compound, system, method, remark, ²H quadrupole coupling constant C_Q [MHz], quadrupolar asymmetry
amorphous In-Zn oxide (In:Zn = 2:1), "H atom (of a hydroxyl; nearest O at 0.982 and 1.99 Å; its O has Zn at 2.09 Å (which has 3 O), In at 2.33 Å (6 O), In at 2.35 Å (6 O)) at interstitial H (charge -1; as a hydroxyl; nearest metals Zn at 2.4 Å, Zn at 2.6 Å, In at 2.7 Å, In at 2.8 Å and In at 2.8 Å)", r²SCAN, "such values missed their lab check, which had only other elements; a learned potential made the glass; it may ionize in a larger cell; metals trap two of the electrons, and in HSE06 such forms are almost never as stable as charge +1", 0.244, 0.03
amorphous InGaZnO_x (In/Ga/Zn molar ratio 2/3/1), "H atom (of a hydroxyl; nearest O at 0.989 and 1.81 Å; its O has In at 2.22 Å (which has 6 O), In at 2.23 Å (6 O), In at 2.27 Å (6 O)) at interstitial H (charge -1; as a hydroxyl; nearest metals In at 2.6 Å, In at 2.7 Å, In at 2.7 Å, In at 2.8 Å and In at 2.9 Å)", LAK on r²SCAN geometries, "such values missed their lab check, which had only other elements; a learned potential made the glass; it may ionize in a larger cell; metals trap two of the electrons, and in HSE06 such forms are almost never as stable as charge +1; includes a lasting rearrangement of the glass", 0.219, 0.04
a-InZnO (In:Zn = 1:3), "H atom (neighbours Zn at 1.62 Å (which has 3 O), Zn at 1.87 Å (4 O), In at 2.32 Å (4 O); nearest O at 2.47 and 2.60 Å) at an O vacancy holding one H (charge -1; as H on metal; the missing O was bonded to 2 In and 1 Zn; nearest metals Zn at 1.9 Å, In at 2.1 Å, In at 2.2 Å, Zn at 2.6 Å and Zn at 2.9 Å)", LAK on r²SCAN geometries, "such values missed their lab check, which had only other elements; a learned potential made the glass; it may ionize in a larger cell; metals trap two of the electrons, and in HSE06 such forms are almost never as stable as charge +1", 0.063, 0.32
amorphous Ga-Zn oxide (Ga:Zn = 2:1), "H atom (neighbours Zn at 1.63 Å (which has 3 O), Ga at 1.77 Å (4 O); nearest O at 2.35 and 2.54 Å) at an O vacancy holding two H (charge 0; as two H on metals; the missing O was bonded to 2 Ga and 2 Zn; nearest metals Zn at 1.7 Å, Ga at 2.0 Å, Ga at 2.2 Å, Zn at 2.4 Å and Zn at 3.5 Å)", HSE06 on r²SCAN geometries, "such values missed their lab check, which had only other elements; a learned potential made the glass", 0.072, 0.24
amorphous InGaZnO_x (In/Ga/Zn molar ratio 1/4/1), "H atom (neighbours Ga at 1.66 Å (which has 4 O), Zn at 1.91 Å (5 O); nearest O at 2.47 and 2.56 Å) at interstitial H (charge -1; as H on metal; nearest metals Ga at 1.7 Å, Zn at 1.9 Å, Ga at 2.5 Å, Ga at 2.6 Å and Ga at 3.2 Å)", LAK on r²SCAN geometries, "such values missed their lab check, which had only other elements; a learned potential made the glass; usually not the lowest form at this charge", 0.058, 0.08
amorphous In-Zn oxide (In:Zn = 1:2), "H atom (of a hydroxyl; nearest O at 0.971 and 2.17 Å; its O has Zn at 2.05 Å (which has 4 O), Zn at 2.12 Å (4 O), In at 2.25 Å (6 O)) at interstitial H (charge +1; as a hydroxyl; nearest metals Zn at 2.4 Å, Zn at 2.5 Å, In at 2.7 Å, In at 2.7 Å and Zn at 3.0 Å)", r²SCAN, "such values missed their lab check, which had only other elements; a learned potential made the glass", 0.286, 0.04
amorphous Ga-Zn oxide (Ga:Zn = 1:1), "H atom (neighbours Ga at 1.55 Å (which has 3 O); nearest O at 2.71 and 2.83 Å) at an O vacancy holding one H (charge +1; as H on metal; the missing O was bonded to 3 Ga; nearest metals Ga at 1.9 Å, Ga at 2.4 Å, Ga at 2.8 Å, Zn at 2.9 Å and Zn at 3.4 Å)", HSE06 on r²SCAN geometries, "such values missed their lab check, which had only other elements; a learned potential made the glass", 0.078, 0.02
amorphous InGaZnO_x (In/Ga/Zn molar ratio 2/1/2), "H atom (of a hydroxyl; nearest O at 0.981 and 1.97 Å; its O has Zn at 1.96 Å (which has 4 O), Zn at 2.01 Å (4 O), In at 2.28 Å (6 O)) at interstitial H (charge +1; as a hydroxyl; nearest metals Zn at 2.5 Å, Zn at 2.5 Å, Ga at 2.5 Å, In at 2.7 Å and In at 3.2 Å)", r²SCAN, "such values missed their lab check, which had only other elements; a learned potential made the glass", 0.245, 0.02